Calculated properties

## Ag4In8Sr (C2/m, No. 12)
r2SCAN meta-GGA results
cell parameter a: 11.68 Å
b-axis length: 10.05 Å
cell parameter along the c axis: 5.936 Å

## Cd5PbSe6 (R3, No. 146), Sb replacing Se (Sb(Se)) (site 2 of 4), 1 in 24
r2SCAN meta-GGA results
cell parameter a: 7.715 Å
cell parameter along the c axis: 21.27 Å
average distance from the dopant site to its 4 nearest neighbors: 2.757 Å
change in average atomic volume: 0.333 %

## Bi2Se3 (Cm, No. 8)
r2SCAN+D3(BJ) results
cell parameter a: 7.142 Å
b-axis length: 4.130 Å
cell parameter along the c axis: 10.22 Å
ρ: 7.423 g/cc
mean NN distance: 2.894 Å
average nearest-neighbor distance around Se (CN = 3): 2.929 Å
experiment: Bi2Se3 (R-3m): density 7.51 g/cm³ (298 K)

## AgRh2Se4 (I41/amd, No. 141)
r2SCAN meta-GGA results
cell parameter a: 7.477 Å
cell parameter along the c axis: 10.59 Å